Relaxed structures from a DFT study of these cases:
- a 2-atom Fe cluster on hydroxylated monoclinic HfO2(-111), with 2.3 terminal OH and 2.3 bridging OH per nm²
- a single Fe adatom on hydroxylated monoclinic HfO2(-111), with 2.3 terminal OH and 2.3 bridging OH per nm²
- a 3-atom Fe cluster on hydroxylated monoclinic HfO2(-111), with 2.3 terminal OH and 2.3 bridging OH per nm²
- a 4-atom Fe cluster on hydroxylated monoclinic HfO2(-111), with 2.3 terminal OH and 2.3 bridging OH per nm²
- a 5-atom Fe cluster on hydroxylated monoclinic HfO2(-111), with 2.3 terminal OH and 2.3 bridging OH per nm²
- a 6-atom Fe cluster on hydroxylated monoclinic HfO2(-111), with 2.3 terminal OH and 2.3 bridging OH per nm²

They can include metastable forms and reference structures, such as a clean host or a free molecule. Learned potentials proposed many of the starting structures, and made any amorphous part.

A slab (Fe5H12Hf36O78, net moment 14 μB), relaxed in PBEsol with the first 45 atoms held:
131
Lattice="11.8704 0 0 -4.9449 11.0328 0 0 0 29.8" pbc="T T F"
H 5.752 0.768 2.002
H 0.146 4.445 2.002
H 6.412 8.123 2.002
O 6.536 0.736 2.554
O 0.931 4.414 2.554
O 7.197 8.091 2.554
H 7.313 2.318 2.788
H 1.708 5.995 2.788
H -3.897 9.673 2.788
O 7.826 3.063 3.194
O 2.221 6.74 3.194
O -3.384 10.418 3.194
O 10.59 0.437 3.717
O 4.985 4.115 3.717
O -0.62 7.792 3.717
O 4.18 0.523 3.891
O -1.425 4.201 3.891
O 4.84 7.878 3.891
O 1.743 1.993 4.308
Hf 9.5 2.306 4.263
O 8.008 5.67 4.308
Hf 3.895 5.984 4.263
O 2.403 9.348 4.308
Hf -1.71 9.662 4.263
Hf 6.26 0.164 4.484
O 8.253 0.694 4.527
Hf 3.756 2.563 4.467
Hf 0.655 3.842 4.484
O 2.648 4.372 4.527
Hf -1.849 6.241 4.467
Hf 6.92 7.519 4.484
O -2.957 8.05 4.527
Hf 4.416 9.918 4.467
Hf 0.508 0.409 4.787
Hf 6.773 4.087 4.787
Hf 1.168 7.764 4.787
O 5.818 2.115 5.187
O 0.212 5.793 5.187
O 6.478 9.47 5.187
O -0.556 2.245 5.378
O 5.71 5.923 5.378
O 0.105 9.6 5.378
O 8.502 3.201 5.728
O 2.897 6.879 5.728
O -2.708 10.556 5.728
O 3.717 2.781 6.432
O -1.896 6.473 6.431
O 4.353 10.144 6.429
O 6.629 0.16 6.809
O 1.014 3.837 6.794
O 7.278 7.518 6.79
O 0.207 0.31 6.949
O 6.475 3.973 6.948
O 0.864 7.656 6.935
Hf 5.505 1.967 7.283
Hf -0.114 5.658 7.286
Hf 6.128 9.344 7.307
Hf 6.004 5.969 7.543
O 4.871 7.75 7.549
Hf 0.399 9.648 7.545
O 4.22 0.411 7.567
Hf -0.271 2.297 7.586
O -1.391 4.099 7.561
O 9.632 1.69 7.736
Hf 8.518 3.507 7.746
O 4.032 5.346 7.715
Hf 2.907 7.173 7.745
O -1.576 9.046 7.704
Hf -2.702 10.858 7.743
Hf 8.399 0.094 8.039
Hf 2.761 3.793 7.978
Hf -2.85 7.489 7.979
O 1.777 1.805 8.341
O 8.039 5.5 8.325
O 2.401 9.139 8.356
O 1.626 5.634 8.515
O -3.973 9.319 8.518
O 7.24 1.959 8.55
O 5.146 10.243 8.847
O 4.529 2.901 8.863
O -1.074 6.656 8.85
O -0.226 2.675 9.601
O 6.014 6.297 9.568
O 0.393 9.988 9.592
O 8.839 3.619 9.897
O 3.233 7.209 9.893
O -2.366 10.895 9.906
O 2.452 3.691 10.072
O -3.176 7.375 10.095
O 3.043 10.984 10.149
Hf 1.481 1.716 10.466
Hf 7.758 5.391 10.461
Hf 2.141 9.031 10.494
Hf 7.616 2.01 10.724
Hf -3.608 9.342 10.748
Hf 4.494 3.228 10.804
O 6.469 3.833 10.793
O 0.004 5.115 10.829
Hf 1.998 5.632 10.759
Hf -1.112 6.91 10.806
O 0.247 0.143 10.85
O 0.897 7.464 10.946
O 6.285 8.731 10.857
Hf 5.144 10.568 10.947
O 5.679 1.439 11.08
O 9.711 1.605 11.096
Hf -1.279 3.538 11.146
Hf 5.012 7.136 11.074
Hf -0.587 10.842 11.077
O 4.063 5.248 11.422
O -1.582 8.952 11.438
O 3.274 1.666 11.535
O -2.346 5.404 11.579
O 3.809 8.824 11.737
O 0.565 2.776 12.134
O 6.683 6.301 12.134
O 1.041 9.96 12.141
H 1.106 3.648 12.452
H 7.178 6.976 12.639
O 8.041 2.589 12.68
O 1.745 4.923 12.695
H 1.65 10.505 12.692
O -3.879 9.35 12.853
Fe 9.522 1.284 13.068
H 2.587 4.843 13.175
H 7.523 3.111 13.309
Fe 4.325 9.967 13.28
Fe 6.565 10.64 13.344
H -3.053 9.308 13.365
Fe -0.27 1.923 13.765
Fe 10.242 0.419 15.011

A slab (Fe5H12Hf36O78, net moment 14 μB), relaxed in rev-vdW-DF2 with the first 45 atoms held:
131
Lattice="11.8704 0 0 -4.9449 11.0328 0 0 0 29.8" pbc="T T F"
H 5.752 0.768 2.002
H 0.146 4.445 2.002
H 6.412 8.123 2.002
O 6.536 0.736 2.554
O 0.931 4.414 2.554
O 7.197 8.091 2.554
H 7.313 2.318 2.788
H 1.708 5.995 2.788
H -3.897 9.673 2.788
O 7.826 3.063 3.194
O 2.221 6.74 3.194
O -3.384 10.418 3.194
O 10.59 0.437 3.717
O 4.985 4.115 3.717
O -0.62 7.792 3.717
O 4.18 0.523 3.891
O -1.425 4.201 3.891
O 4.84 7.878 3.891
O 1.743 1.993 4.308
Hf 9.5 2.306 4.263
O 8.008 5.67 4.308
Hf 3.895 5.984 4.263
O 2.403 9.348 4.308
Hf -1.71 9.662 4.263
Hf 6.26 0.164 4.484
O 8.253 0.694 4.527
Hf 3.756 2.563 4.467
Hf 0.655 3.842 4.484
O 2.648 4.372 4.527
Hf -1.849 6.241 4.467
Hf 6.92 7.519 4.484
O -2.957 8.05 4.527
Hf 4.416 9.918 4.467
Hf 0.508 0.409 4.787
Hf 6.773 4.087 4.787
Hf 1.168 7.764 4.787
O 5.818 2.115 5.187
O 0.212 5.793 5.187
O 6.478 9.47 5.187
O -0.556 2.245 5.378
O 5.71 5.923 5.378
O 0.105 9.6 5.378
O 8.502 3.201 5.728
O 2.897 6.879 5.728
O -2.708 10.556 5.728
O 3.712 2.78 6.447
O -1.9 6.471 6.445
O 4.35 10.143 6.447
O 6.635 0.16 6.826
O 1.018 3.833 6.809
O 7.282 7.518 6.805
O 0.203 0.305 6.969
O 6.472 3.967 6.969
O 0.86 7.654 6.954
Hf 5.505 1.969 7.306
Hf -0.112 5.661 7.308
Hf 6.129 9.347 7.332
O 4.218 0.409 7.587
Hf -0.272 2.292 7.614
O -1.393 4.096 7.581
Hf 6.003 5.967 7.568
O 4.869 7.749 7.572
Hf 0.399 9.645 7.571
O 4.032 5.336 7.732
O -1.577 9.038 7.72
O 9.628 1.681 7.752
Hf 8.517 3.501 7.764
Hf 2.905 7.165 7.765
Hf -2.704 10.851 7.761
Hf 2.757 3.783 8.01
Hf -2.852 7.479 8.008
Hf 8.398 0.081 8.072
O 1.778 1.798 8.372
O 8.04 5.495 8.356
O 2.403 9.134 8.39
O 1.622 5.628 8.549
O 7.236 1.951 8.595
O -3.978 9.313 8.558
O 4.525 2.885 8.909
O -1.069 6.654 8.89
O 5.15 10.233 8.899
O -0.236 2.657 9.642
O 6.014 6.297 9.607
O 0.388 9.982 9.634
O 8.85 3.614 9.931
O 3.237 7.198 9.93
O -2.361 10.887 9.942
O 2.445 3.682 10.124
O -3.18 7.366 10.141
O 3.046 10.976 10.207
Hf 1.48 1.705 10.508
Hf 7.761 5.385 10.507
Hf 2.142 9.022 10.543
Hf 7.617 2.004 10.775
O 6.466 3.826 10.821
Hf 1.996 5.622 10.831
Hf -3.609 9.333 10.81
O 0.245 0.138 10.912
Hf 4.49 3.218 10.864
O 0 5.096 10.87
Hf -1.112 6.902 10.86
O 6.286 8.722 10.927
O 0.896 7.457 10.999
Hf 5.142 10.556 11.021
O 5.682 1.429 11.144
Hf 5.008 7.122 11.134
Hf -0.59 10.832 11.14
O 9.713 1.593 11.184
Hf -1.288 3.531 11.206
O 4.067 5.234 11.486
O -1.579 8.94 11.499
O 3.263 1.651 11.613
O -2.352 5.398 11.656
O 3.804 8.809 11.797
O 0.554 2.752 12.205
O 6.685 6.277 12.203
O 1.043 9.946 12.213
H 1.08 3.591 12.529
O 8.039 2.628 12.736
H 7.187 6.915 12.744
O 1.732 4.981 12.787
H 1.636 10.481 12.786
O -3.864 9.361 12.928
Fe 9.503 1.286 13.195
H 7.503 3.164 13.34
H 2.547 4.931 13.313
Fe 4.302 9.958 13.387
H -3.046 9.3 13.451
Fe 6.551 10.626 13.485
Fe -0.271 1.92 13.902
Fe 10.223 0.417 15.162

A slab (Fe6H12Hf36O78, net moment 20 μB), relaxed in r2SCAN+rVV10 with the first 45 atoms held:
132
Lattice="11.8704 0 0 -4.9449 11.0328 0 0 0 29.8" pbc="T T F"
H 5.752 0.768 2.002
H 0.146 4.445 2.002
H 6.412 8.123 2.002
O 6.536 0.736 2.554
O 0.931 4.414 2.554
O 7.197 8.091 2.554
H 7.313 2.318 2.788
H 1.708 5.995 2.788
H -3.897 9.673 2.788
O 7.826 3.063 3.194
O 2.221 6.74 3.194
O -3.384 10.418 3.194
O 10.59 0.437 3.717
O 4.985 4.115 3.717
O -0.62 7.792 3.717
O 4.18 0.523 3.891
O -1.425 4.201 3.891
O 4.84 7.878 3.891
O 1.743 1.993 4.308
Hf 9.5 2.306 4.263
O 8.008 5.67 4.308
Hf 3.895 5.984 4.263
O 2.403 9.348 4.308
Hf -1.71 9.662 4.263
Hf 6.26 0.164 4.484
O 8.253 0.694 4.527
Hf 3.756 2.563 4.467
Hf 0.655 3.842 4.484
O 2.648 4.372 4.527
Hf -1.849 6.241 4.467
Hf 6.92 7.519 4.484
O -2.957 8.05 4.527
Hf 4.416 9.918 4.467
Hf 0.508 0.409 4.787
Hf 6.773 4.087 4.787
Hf 1.168 7.764 4.787
O 5.818 2.115 5.187
O 0.212 5.793 5.187
O 6.478 9.47 5.187
O -0.556 2.245 5.378
O 5.71 5.923 5.378
O 0.105 9.6 5.378
O 8.502 3.201 5.728
O 2.897 6.879 5.728
O -2.708 10.556 5.728
O 3.705 2.787 6.426
O -1.913 6.452 6.433
O 4.377 10.136 6.442
O 6.622 0.146 6.792
O 1.006 3.84 6.784
O 7.288 7.527 6.811
O 6.462 3.976 6.937
O 0.206 0.287 6.956
O 0.864 7.662 6.951
Hf 5.496 1.979 7.288
Hf -0.129 5.664 7.299
Hf 6.163 9.337 7.302
Hf -0.271 2.286 7.548
Hf 5.993 5.97 7.534
O 4.216 0.419 7.558
O -1.389 4.074 7.584
O 4.88 7.775 7.566
Hf 0.383 9.647 7.583
O 9.635 1.658 7.703
O 4.024 5.373 7.697
O -1.59 9.037 7.708
Hf -2.687 10.861 7.743
Hf 8.513 3.477 7.753
Hf 2.906 7.192 7.751
Hf 8.358 0.104 7.998
Hf 2.755 3.807 7.962
Hf -2.827 7.454 8.028
O 1.77 1.823 8.318
O 8.007 5.457 8.339
O 2.426 9.163 8.361
O 7.229 1.942 8.503
O 1.627 5.647 8.516
O -3.967 9.312 8.595
O 4.532 2.991 8.831
O -1.098 6.59 8.851
O 5.203 10.272 8.896
O -0.262 2.573 9.585
O 5.995 6.328 9.574
O 0.397 9.992 9.597
O 8.821 3.496 9.905
O 3.232 7.227 9.908
O -2.353 10.959 9.865
O 8.043 0.001 10.101
O 2.425 3.702 10.064
O -3.206 7.306 10.121
Hf 1.498 1.715 10.463
Hf 7.713 5.354 10.457
Hf 2.1 9.081 10.504
Hf 2.006 5.649 10.743
O 5.577 1.422 10.794
Hf 7.576 1.928 10.814
Hf 4.495 3.253 10.786
Hf -3.538 9.357 10.771
Hf 5.175 10.58 10.847
O 0.258 0.126 10.9
O 6.494 3.784 10.922
O 0.02 5.037 10.857
Hf -1.101 6.854 10.888
O 0.915 7.457 10.912
Hf -1.261 3.427 11.092
Hf 5.023 7.182 11.076
O 6.375 8.796 11.105
O -1.449 8.863 11.148
Hf -0.664 10.901 11.142
O 9.683 1.55 11.434
O 4.036 5.288 11.415
O 3.258 1.785 11.562
O 9.439 5.201 11.59
O 3.929 9.023 11.553
O 0.45 2.626 12.121
O 6.645 6.279 12.114
O 1.052 10.072 12.124
O -2.447 10.427 12.545
H 0.931 3.307 12.619
H 1.567 10.789 12.567
O 7.312 1.406 12.749
H 7.229 6.829 12.686
O 1.763 5.346 12.839
H 2.083 0.067 13.097
Fe -1.967 8.491 13.188
H 8.082 1.413 13.324
H 2.599 5.298 13.315
Fe -2.199 6.119 13.354
Fe 0.1 6.085 13.704
Fe -3.059 7.492 15.061
Fe -0.76 7.774 15.169
Fe -1.415 5.587 15.518

A slab (Fe6H12Hf36O78, net moment 20 μB), relaxed in r2SCAN+rVV10 with the first 45 atoms held:
132
Lattice="11.8704 0 0 -4.9449 11.0328 0 0 0 29.8" pbc="T T F"
H 5.752 0.768 2.002
H 0.146 4.445 2.002
H 6.412 8.123 2.002
O 6.536 0.736 2.554
O 0.931 4.414 2.554
O 7.197 8.091 2.554
H 7.313 2.318 2.788
H 1.708 5.995 2.788
H -3.897 9.673 2.788
O 7.826 3.063 3.194
O 2.221 6.74 3.194
O -3.384 10.418 3.194
O 10.59 0.437 3.717
O 4.985 4.115 3.717
O -0.62 7.792 3.717
O 4.18 0.523 3.891
O -1.425 4.201 3.891
O 4.84 7.878 3.891
O 1.743 1.993 4.308
Hf 9.5 2.306 4.263
O 8.008 5.67 4.308
Hf 3.895 5.984 4.263
O 2.403 9.348 4.308
Hf -1.71 9.662 4.263
Hf 6.26 0.164 4.484
O 8.253 0.694 4.527
Hf 3.756 2.563 4.467
Hf 0.655 3.842 4.484
O 2.648 4.372 4.527
Hf -1.849 6.241 4.467
Hf 6.92 7.519 4.484
O -2.957 8.05 4.527
Hf 4.416 9.918 4.467
Hf 0.508 0.409 4.787
Hf 6.773 4.087 4.787
Hf 1.168 7.764 4.787
O 5.818 2.115 5.187
O 0.212 5.793 5.187
O 6.478 9.47 5.187
O -0.556 2.245 5.378
O 5.71 5.923 5.378
O 0.105 9.6 5.378
O 8.502 3.201 5.728
O 2.897 6.879 5.728
O -2.708 10.556 5.728
O 3.698 2.758 6.434
O -1.909 6.451 6.436
O 4.368 10.132 6.434
O 6.608 0.152 6.797
O 1.003 3.825 6.782
O 7.279 7.514 6.795
O 0.202 0.293 6.943
O 6.473 3.975 6.942
O 0.861 7.655 6.943
Hf 5.488 1.979 7.3
Hf -0.115 5.659 7.292
Hf 6.154 9.336 7.298
Hf -0.274 2.278 7.54
Hf 5.998 5.959 7.543
O 4.225 0.412 7.634
O -1.383 4.088 7.613
O 4.888 7.768 7.602
Hf 0.386 9.633 7.581
O 9.62 1.675 7.681
Hf 8.513 3.49 7.75
O 4.026 5.358 7.675
Hf 2.908 7.17 7.743
O -1.595 9.038 7.684
Hf -2.695 10.852 7.756
Hf 8.354 0.108 7.987
Hf 2.754 3.799 7.978
Hf -2.85 7.474 8
O 1.754 1.798 8.348
O 2.45 9.152 8.329
O 8.037 5.471 8.352
O 7.231 1.948 8.522
O 1.629 5.635 8.488
O -3.978 9.316 8.543
O 4.551 3.003 8.85
O -1.062 6.674 8.848
O 5.194 10.329 8.86
O -0.302 2.527 9.576
O 6.002 6.252 9.572
O 0.39 9.835 9.606
O 8.805 3.516 9.917
O 3.201 7.194 9.908
O -2.397 10.904 9.932
O 2.418 3.684 10.05
O -3.181 7.342 10.105
O 3.07 11.011 10.097
Hf 1.428 1.687 10.493
Hf 7.746 5.365 10.494
Hf 2.128 9.007 10.474
O -0.01 5.041 10.731
O 5.59 1.41 10.831
Hf 7.584 1.934 10.789
Hf 4.503 3.274 10.813
Hf 1.984 5.592 10.811
Hf -1.104 6.851 10.812
Hf -3.606 9.32 10.821
Hf 5.13 10.562 10.817
O 6.513 3.789 10.946
O 6.28 8.763 10.853
O 0.209 0.098 10.97
Hf 5.007 7.153 11.04
O 0.913 7.412 11.029
Hf -1.271 3.462 11.05
Hf -0.639 10.857 11.12
O 9.629 1.558 11.42
O 4.065 5.27 11.402
O -1.538 8.836 11.434
O 3.204 1.815 11.551
O -2.343 5.319 11.575
O 3.929 8.992 11.561
O 0.396 2.699 12.1
O 6.683 6.353 12.102
O 1.165 9.988 12.08
H 0.919 3.446 12.506
H 7.252 7.019 12.538
O 1.71 4.95 12.716
O 7.343 1.615 12.838
O -3.724 8.657 12.84
H 0.929 9.472 12.871
H 8.163 1.556 13.336
H 2.468 4.879 13.304
Fe 3.323 1 13.384
H 7.437 8.99 13.4
Fe -1.997 9.692 13.369
Fe 5.663 0.779 13.611
Fe -0.397 10.259 15.114
Fe 2.36 0.01 15.308
Fe 4.302 1.512 15.492

A slab (Fe6H12Hf36O78, net moment 18 μB), relaxed in r2SCAN+rVV10 with the first 45 atoms held:
132
Lattice="11.8704 0 0 -4.9449 11.0328 0 0 0 29.8" pbc="T T F"
H 5.752 0.768 2.002
H 0.146 4.445 2.002
H 6.412 8.123 2.002
O 6.536 0.736 2.554
O 0.931 4.414 2.554
O 7.197 8.091 2.554
H 7.313 2.318 2.788
H 1.708 5.995 2.788
H -3.897 9.673 2.788
O 7.826 3.063 3.194
O 2.221 6.74 3.194
O -3.384 10.418 3.194
O 10.59 0.437 3.717
O 4.985 4.115 3.717
O -0.62 7.792 3.717
O 4.18 0.523 3.891
O -1.425 4.201 3.891
O 4.84 7.878 3.891
O 1.743 1.993 4.308
Hf 9.5 2.306 4.263
O 8.008 5.67 4.308
Hf 3.895 5.984 4.263
O 2.403 9.348 4.308
Hf -1.71 9.662 4.263
Hf 6.26 0.164 4.484
O 8.253 0.694 4.527
Hf 3.756 2.563 4.467
Hf 0.655 3.842 4.484
O 2.648 4.372 4.527
Hf -1.849 6.241 4.467
Hf 6.92 7.519 4.484
O -2.957 8.05 4.527
Hf 4.416 9.918 4.467
Hf 0.508 0.409 4.787
Hf 6.773 4.087 4.787
Hf 1.168 7.764 4.787
O 5.818 2.115 5.187
O 0.212 5.793 5.187
O 6.478 9.47 5.187
O -0.556 2.245 5.378
O 5.71 5.923 5.378
O 0.105 9.6 5.378
O 8.502 3.201 5.728
O 2.897 6.879 5.728
O -2.708 10.556 5.728
O 3.701 2.782 6.441
O -1.908 6.452 6.431
O 4.375 10.132 6.43
O 6.607 0.168 6.805
O 1.016 3.83 6.802
O 7.29 7.513 6.799
O 0.207 0.295 6.943
O 6.467 3.973 6.944
O 0.862 7.658 6.953
Hf 5.468 1.992 7.324
Hf -0.117 5.666 7.309
Hf 6.162 9.328 7.287
Hf -0.271 2.289 7.527
Hf 6.004 5.961 7.542
O 4.209 0.411 7.587
O -1.39 4.084 7.583
O 4.889 7.769 7.585
Hf 0.383 9.65 7.606
O 9.616 1.679 7.669
Hf 8.51 3.497 7.739
O 4.033 5.351 7.684
Hf 2.911 7.165 7.728
O -1.585 9.038 7.719
Hf -2.686 10.853 7.752
Hf 8.361 0.121 7.963
Hf 2.778 3.788 8.018
Hf -2.817 7.445 8.015
O 1.753 1.805 8.341
O 8.026 5.466 8.345
O 2.461 9.159 8.295
O 7.22 1.956 8.545
O 1.643 5.634 8.513
O -3.973 9.309 8.545
O 5.213 10.337 8.847
O 4.521 2.934 8.912
O -1.09 6.609 8.853
O -0.315 2.539 9.567
O 5.984 6.243 9.574
O 0.438 9.982 9.624
O 8.809 3.515 9.888
O 3.248 7.21 9.873
O -2.418 10.93 9.936
O 8.049 0.002 10.07
O 2.403 3.702 10.122
O -3.218 7.307 10.121
Hf 1.42 1.685 10.445
Hf 2.159 9.023 10.395
Hf 7.742 5.364 10.487
Hf 7.6 1.949 10.741
Hf -3.613 9.318 10.72
O 0.019 5.034 10.799
Hf 1.988 5.66 10.755
O 0.902 7.472 10.786
O 6.284 8.77 10.817
Hf 5.147 10.572 10.798
Hf -1.119 6.841 10.914
O 0.225 0.099 11.023
O 5.611 1.419 11.001
Hf 4.496 3.307 10.959
Hf -1.285 3.476 11.045
O 6.519 3.791 10.969
Hf 5.014 7.168 11.041
O -1.55 8.897 11.169
Hf -0.651 10.852 11.258
O 9.63 1.582 11.419
O 4.01 5.321 11.438
O 3.144 1.715 11.514
O 3.949 9.015 11.535
O 9.496 5.252 11.575
O 0.378 2.671 12.133
O 6.683 6.367 12.103
O 1.383 9.984 12.096
H 1.915 10.755 12.395
H 7.253 7.045 12.519
H 0.871 3.373 12.588
O 7.396 1.41 12.807
O -3.647 8.677 12.776
O 1.622 5.65 12.852
Fe -1.617 8.674 13.214
H 8.191 1.445 13.346
Fe 5.46 1.481 13.363
Fe 3.401 2.227 13.4
H 2.4 5.498 13.405
H 7.634 9.119 13.393
Fe 0.15 6.944 13.483
Fe 0.475 9.361 13.759
Fe -1.075 10.945 14.109

A slab (Fe6H12Hf36O78, net moment 20 μB), relaxed in r2SCAN+rVV10 with the first 45 atoms held:
132
Lattice="11.8704 0 0 -4.9449 11.0328 0 0 0 29.8" pbc="T T F"
H 5.752 0.768 2.002
H 0.146 4.445 2.002
H 6.412 8.123 2.002
O 6.536 0.736 2.554
O 0.931 4.414 2.554
O 7.197 8.091 2.554
H 7.313 2.318 2.788
H 1.708 5.995 2.788
H -3.897 9.673 2.788
O 7.826 3.063 3.194
O 2.221 6.74 3.194
O -3.384 10.418 3.194
O 10.59 0.437 3.717
O 4.985 4.115 3.717
O -0.62 7.792 3.717
O 4.18 0.523 3.891
O -1.425 4.201 3.891
O 4.84 7.878 3.891
O 1.743 1.993 4.308
Hf 9.5 2.306 4.263
O 8.008 5.67 4.308
Hf 3.895 5.984 4.263
O 2.403 9.348 4.308
Hf -1.71 9.662 4.263
Hf 6.26 0.164 4.484
O 8.253 0.694 4.527
Hf 3.756 2.563 4.467
Hf 0.655 3.842 4.484
O 2.648 4.372 4.527
Hf -1.849 6.241 4.467
Hf 6.92 7.519 4.484
O -2.957 8.05 4.527
Hf 4.416 9.918 4.467
Hf 0.508 0.409 4.787
Hf 6.773 4.087 4.787
Hf 1.168 7.764 4.787
O 5.818 2.115 5.187
O 0.212 5.793 5.187
O 6.478 9.47 5.187
O -0.556 2.245 5.378
O 5.71 5.923 5.378
O 0.105 9.6 5.378
O 8.502 3.201 5.728
O 2.897 6.879 5.728
O -2.708 10.556 5.728
O 3.706 2.789 6.425
O -1.911 6.454 6.433
O 4.378 10.139 6.441
O 6.623 0.145 6.791
O 1.007 3.841 6.784
O 7.29 7.526 6.812
O 6.463 3.979 6.935
O 0.206 0.29 6.954
O 0.865 7.664 6.95
Hf 5.497 1.978 7.287
Hf -0.128 5.662 7.299
Hf 6.164 9.336 7.301
Hf -0.269 2.287 7.548
Hf 5.995 5.97 7.533
O 4.216 0.42 7.554
O -1.389 4.074 7.577
O 4.879 7.776 7.559
Hf 0.385 9.647 7.583
O 9.638 1.658 7.708
O 4.026 5.375 7.699
O -1.588 9.036 7.71
Hf -2.688 10.864 7.742
Hf 8.514 3.479 7.754
Hf 2.906 7.195 7.75
Hf 8.358 0.107 7.996
Hf 2.756 3.811 7.96
Hf -2.826 7.458 8.026
O 1.771 1.822 8.318
O 8.009 5.455 8.342
O 2.427 9.163 8.362
O 7.23 1.943 8.498
O 1.628 5.649 8.514
O -3.966 9.317 8.59
O 4.534 2.99 8.831
O -1.097 6.584 8.855
O 5.203 10.267 8.896
O -0.258 2.586 9.583
O 6.001 6.343 9.571
O 0.399 9.999 9.595
O 8.826 3.494 9.905
O 3.236 7.228 9.909
O -2.346 10.96 9.864
O 8.046 0.007 10.098
O 2.43 3.707 10.062
O -3.204 7.316 10.116
Hf 1.503 1.716 10.461
Hf 7.719 5.356 10.456
Hf 2.103 9.083 10.504
Hf 2.015 5.651 10.745
O 5.582 1.428 10.794
Hf 7.583 1.93 10.811
Hf 4.5 3.257 10.784
Hf -3.535 9.36 10.766
Hf 5.177 10.583 10.844
O 0.259 0.131 10.878
O 6.499 3.79 10.917
O 0.029 5.041 10.872
Hf -1.096 6.858 10.888
O 0.92 7.461 10.91
Hf -1.255 3.431 11.091
Hf 5.029 7.186 11.074
O 6.38 8.8 11.109
Hf -0.658 10.907 11.141
O -1.447 8.867 11.154
O 9.689 1.553 11.431
O 4.047 5.292 11.412
O 3.932 9.027 11.549
O 3.262 1.789 11.559
O 9.442 5.207 11.584
O 0.454 2.62 12.12
O 6.654 6.283 12.112
O 1.059 10.079 12.121
O -2.455 10.433 12.542
H 0.94 3.29 12.625
H 1.574 10.799 12.559
O 7.319 1.405 12.746
H 7.233 6.843 12.677
O 1.783 5.34 12.836
H 2.075 0.067 13.1
Fe -1.975 8.496 13.175
H 8.09 1.408 13.319
H 2.614 5.309 13.321
Fe -2.199 6.128 13.353
Fe 0.11 6.068 13.675
Fe -2.998 7.507 15.092
Fe -0.702 7.789 15.132
Fe -1.354 5.606 15.51

A slab (Fe6H12Hf36O78, net moment 18 μB), relaxed in r2SCAN+rVV10 with the first 45 atoms held:
132
Lattice="11.8704 0 0 -4.9449 11.0328 0 0 0 29.8" pbc="T T F"
H 5.752 0.768 2.002
H 0.146 4.445 2.002
H 6.412 8.123 2.002
O 6.536 0.736 2.554
O 0.931 4.414 2.554
O 7.197 8.091 2.554
H 7.313 2.318 2.788
H 1.708 5.995 2.788
H -3.897 9.673 2.788
O 7.826 3.063 3.194
O 2.221 6.74 3.194
O -3.384 10.418 3.194
O 10.59 0.437 3.717
O 4.985 4.115 3.717
O -0.62 7.792 3.717
O 4.18 0.523 3.891
O -1.425 4.201 3.891
O 4.84 7.878 3.891
O 1.743 1.993 4.308
Hf 9.5 2.306 4.263
O 8.008 5.67 4.308
Hf 3.895 5.984 4.263
O 2.403 9.348 4.308
Hf -1.71 9.662 4.263
Hf 6.26 0.164 4.484
O 8.253 0.694 4.527
Hf 3.756 2.563 4.467
Hf 0.655 3.842 4.484
O 2.648 4.372 4.527
Hf -1.849 6.241 4.467
Hf 6.92 7.519 4.484
O -2.957 8.05 4.527
Hf 4.416 9.918 4.467
Hf 0.508 0.409 4.787
Hf 6.773 4.087 4.787
Hf 1.168 7.764 4.787
O 5.818 2.115 5.187
O 0.212 5.793 5.187
O 6.478 9.47 5.187
O -0.556 2.245 5.378
O 5.71 5.923 5.378
O 0.105 9.6 5.378
O 8.502 3.201 5.728
O 2.897 6.879 5.728
O -2.708 10.556 5.728
O 3.702 2.78 6.432
O -1.913 6.459 6.434
O 4.369 10.132 6.433
O 6.618 0.152 6.781
O 1.01 3.827 6.796
O 7.281 7.498 6.793
O 0.207 0.299 6.944
O 6.469 3.982 6.938
O 0.868 7.657 6.943
Hf 5.49 1.978 7.293
Hf -0.136 5.667 7.309
Hf 6.168 9.327 7.296
Hf 5.996 5.965 7.539
Hf 0.397 9.638 7.539
O 4.218 0.418 7.597
Hf -0.264 2.279 7.55
O -1.384 4.078 7.594
O 4.885 7.769 7.593
O 9.634 1.677 7.691
Hf 8.515 3.494 7.747
O 4.02 5.362 7.685
Hf 2.91 7.179 7.744
O -1.57 9.035 7.706
Hf -2.702 10.835 7.758
Hf 8.367 0.118 7.977
Hf 2.752 3.799 7.98
Hf -2.834 7.475 8.032
O 2.445 9.155 8.342
O 1.779 1.792 8.354
O 8.015 5.476 8.36
O 7.239 1.955 8.494
O 1.633 5.638 8.518
O -3.971 9.298 8.502
O 4.535 3.002 8.845
O -1.096 6.612 8.854
O 5.206 10.325 8.858
O 0.43 9.985 9.547
O -0.262 2.548 9.591
O 5.978 6.26 9.592
O 8.829 3.529 9.908
O 3.24 7.209 9.912
O -2.402 10.886 9.943
O 8.045 0.002 10.08
O 2.415 3.677 10.093
O -3.164 7.347 10.162
Hf 1.491 1.673 10.491
Hf 7.713 5.358 10.471
Hf 2.142 9.069 10.482
O 5.615 1.434 10.737
Hf 7.607 1.944 10.795
Hf 4.491 3.237 10.803
O 0.008 5.045 10.817
Hf 1.993 5.646 10.751
O 0.909 7.485 10.811
Hf 5.16 10.574 10.815
O 6.501 3.779 10.937
Hf -1.083 6.877 10.905
O 6.275 8.756 10.861
Hf -3.619 9.305 10.931
O 0.232 0.113 10.957
Hf -0.564 10.892 11.006
Hf -1.252 3.435 11.072
Hf 5.003 7.163 11.069
O 9.674 1.565 11.413
O 3.99 5.246 11.439
O -1.419 8.976 11.357
O 3.278 1.698 11.568
O 9.448 5.23 11.62
O 3.916 9.024 11.572
O 0.434 2.637 12.124
O 6.625 6.288 12.084
O 1.089 10.087 12.084
H 1.607 10.819 12.508
O 7.302 1.391 12.724
H 0.902 3.253 12.701
O 1.676 5.676 12.858
O -3.562 9.129 12.882
H 7.035 6.376 12.983
Fe -1.677 8.269 13.211
H 8.062 1.409 13.311
H 2.468 5.574 13.394
Fe -2.245 5.908 13.437
Fe 0.007 6.555 13.572
Fe 8.161 7.982 14.405
H 9.171 4.615 14.533
Fe 8.308 5.87 15.326
Fe -1.631 7.269 15.342
